First-principles data

Formula  Symmetry  System  observed  Functional  Result
CsLiCdTe₂  I4̄m2, no. 119  -  -  SOGGA  V/N 32 Å³ per atom
Al₂STe₂  Imm2, no. 44  -  -  GGA-PBEsol  theoretical band gap 2.1 eV
ferroelectric orthorhombic hafnia  -  uniaxial strain ∥ [100]: +0.5%  unstrained HfO2 (phase not stated): density = 10.1 g/cm³  r²SCAN  a 5.273 angstrom; b-axis length 5.023 angstrom; cell length c 5.055 angstrom; volumetric mass density 10.44 g/cm3; mean nearest-neighbour distance 2.059 angstrom; d_min(O–first shell) 2.031 angstrom
Ag₂CdZrS₄  I4̄2m, no. 121  -  -  DFT-LDA  formation energy per atom -0.7 eV/atom
Sn2Te5  C2/m  -  -  HSE  lowest zone-center optical phonon frequency (negative if imaginary) -26.63 cm-1
palladium monogermanide  P2₁3, no. 198  under an applied pressure of 10 GPa  -  vdW-DF3-opt2  N(E) within ~0.2 eV of E_F 0.314 states/eV per atom
TiSiC₂  P6₃mc, no. 186  -4.5% biaxial strain parallel to (101̄0)  -  LAK  theoretical band gap 1.3 eV
Y₃Sb₂Te  P3̄m1, no. 164  -  -  HSE  N(E) within ~0.2 eV of E_F 0.275 states/eV per atom